When ZnThN<sub>2</sub> (R-3m) is calculated with r²SCAN, the mean electron mass is 0.87 electron masses.

We ran r²SCAN on Au<sub>2</sub>AgIn (Fm-3m) and found that its nearest neighbours (Au–Ag) is 2.88 Å and its nearest neighbours (Au–In) is 2.88 Å.